Simulation summary

Calculations on NiAu<sub>2</sub>F<sub>8</sub> [C2, no. 5] with r²SCAN+U+rVV10 yield an electric field gradient (EFG) V<sub>zz</sub> at gold nuclei of -28.4 ×10²¹ V/m² and an EFG asymmetry parameter η at the Au site of 0.27. With DFT (r2SCAN), we obtain for CaLaAg [I4mm, no. 107] an electric field gradient (EFG) V<sub>zz</sub> at calcium nuclei of -0.49 ×10²¹ V/m², a Ca quadrupolar coupling constant C<sub>Q</sub> (absolute value) of 0.483 MHz, a Ca NQR frequency ν<sub>NQR</sub> (highest line) of 0.104 MHz and an electric field gradient (EFG) V<sub>zz</sub> at lanthanum nuclei of -6.27 ×10²¹ V/m². With DFT (r2SCAN), we obtain for MgAuGa<sub>2</sub> [Cmcm, no. 63] an electric field gradient (EFG) V<sub>zz</sub> at gold nuclei of -4.51 ×10²¹ V/m² and an EFG asymmetry parameter η at the Au site of 0.13. Calculations on HfRhPdAu [Pmmm] with DFT (r2SCAN) yield an electric field gradient (EFG) V<sub>zz</sub> at hafnium nuclei of -2.35 ×10²¹ V/m², an EFG asymmetry parameter η at the Hf site of 0.92 and a Hf quadrupolar coupling constant C<sub>Q</sub> (absolute value) of 191 MHz. Calculations on Sr<sub>6</sub>Ag<sub>2</sub>Au [P2<sub>1</sub>/c, no. 14] with DFT (r2SCAN) yield an electric field gradient (EFG) V<sub>zz</sub> at gold nuclei of 5.01 ×10²¹ V/m², an EFG asymmetry parameter η at the Au site of 0.62, an Au quadrupolar coupling constant C<sub>Q</sub> (absolute value) of 66.3 MHz and an Au NQR frequency ν<sub>NQR</sub> (highest line) of 35.2 MHz. Calculations on Y<sub>3</sub>HfIr<sub>4</sub> [P4/mmm, no. 123] with DFT (r2SCAN) yield an electric field gradient (EFG) V<sub>zz</sub> at hafnium nuclei of 1.46 ×10²¹ V/m², an EFG asymmetry parameter η at the Hf site of 0.00, a Hf quadrupolar coupling constant C<sub>Q</sub> (absolute value) of 119 MHz and a Hf NQR frequency ν<sub>NQR</sub> (highest line) of 25.6 MHz. With DFT (r2SCAN), we obtain for Sr<sub>3</sub>AuAl<sub>3</sub>Si<sub>2</sub> [P-62m, no. 189] an electric field gradient (EFG) V<sub>zz</sub> at gold nuclei of 1.44 ×10²¹ V/m² and an EFG asymmetry parameter η at the Au site of 0.00. With DFT (r2SCAN), we obtain for BiU<sub>2</sub>O<sub>2</sub> [I4/mmm, no. 139] an electric field gradient (EFG) V<sub>zz</sub> at bismuth nuclei of -7.13 ×10²¹ V/m², an EFG asymmetry parameter η at the Bi site of 0.07, a Bi quadrupolar coupling constant C<sub>Q</sub> (absolute value) of 72.8 MHz, a Bi NQR frequency ν<sub>NQR</sub> (highest line) of 12.1 MHz, an electric field gradient (EFG) V<sub>zz</sub> at oxygen nuclei of 0.28 ×10²¹ V/m² and an EFG asymmetry parameter η at the O site of 0.83. Calculations on PtCu<sub>4</sub>Zn<sub>5</sub> [P4/mmm, no. 123] with DFT (r2SCAN) yield an electric field gradient (EFG) V<sub>zz</sub> at platinum nuclei of 8.03 ×10²¹ V/m² and an EFG asymmetry parameter η at the Pt site of 0.00. With DFT (r2SCAN), we obtain for Au<sub>2</sub>AgGe [P4/mmm, no. 123] an electric field gradient (EFG) V<sub>zz</sub> at gold nuclei of -17.1 ×10²¹ V/m², an EFG asymmetry parameter η at the Au site of 0.00, an Au quadrupolar coupling constant C<sub>Q</sub> (absolute value) of 227 MHz and an Au NQR frequency ν<sub>NQR</sub> (highest line) of 113 MHz. With DFT (r2SCAN), we obtain for BaPt<sub>2</sub>Al<sub>3</sub> [Cmcm, no. 63] an electric field gradient (EFG) V<sub>zz</sub> at platinum nuclei of -13.9 ×10²¹ V/m² and an EFG asymmetry parameter η at the Pt site of 0.12. With DFT (r2SCAN), we obtain for Ba<sub>6</sub>IrAu<sub>2</sub> [Pnnm, no. 58] an electric field gradient (EFG) V<sub>zz</sub> at iridium nuclei of 2.05 ×10²¹ V/m², an EFG asymmetry parameter η at the Ir site of 0.50, an Ir quadrupolar coupling constant C<sub>Q</sub> (absolute value) of 40.5 MHz, an Ir NQR frequency ν<sub>NQR</sub> (highest line) of 21.1 MHz, an electric field gradient (EFG) V<sub>zz</sub> at gold nuclei of 5.58 ×10²¹ V/m² and an EFG asymmetry parameter η at the Au site of 0.02. Calculations on Hf2VAuN [P4/mmm] with DFT (r2SCAN) yield an electric field gradient (EFG) V<sub>zz</sub> at hafnium nuclei of -28.1 ×10²¹ V/m², an EFG asymmetry parameter η at the Hf site of 0.17, a Hf quadrupolar coupling constant C<sub>Q</sub> (absolute value) of 2290 MHz and a Hf NQR frequency ν<sub>NQR</sub> (highest line) of 489 MHz. Calculations on Ba<sub>3</sub>Ir(CN)<sub>3</sub> [P6<sub>3</sub>/m, no. 176] with DFT (r2SCAN) yield an electric field gradient (EFG) V<sub>zz</sub> at iridium nuclei of 34.4 ×10²¹ V/m² and an EFG asymmetry parameter η at the Ir site of 0.00. Calculations on NbPdAu [Pnma, no. 62] with DFT (r2SCAN) yield an electric field gradient (EFG) V<sub>zz</sub> at niobium nuclei of 1.03 ×10²¹ V/m². Calculations on MgAuZn<sub>11</sub> [C2/m, no. 12] with DFT (r2SCAN) yield an electric field gradient (EFG) V<sub>zz</sub> at gold nuclei of 7.71 ×10²¹ V/m² and an EFG asymmetry parameter η at the Au site of 0.39.